DFT results

When an In0.3125Ga0.6875As0.75Sb0.25/GaAs0.0625Sb0.9375 heterostructure on InP(001) is calculated with HSE06+SOC, the conduction band discontinuity ΔE_c (positive if higher in the second layer) is 0.701 eV, the valence band discontinuity ΔE_v (positive if higher in the first layer) is -0.507 eV, the calculated band gap of the first layer is 0.495 eV and the calculated band gap of the second layer is 0.688 eV.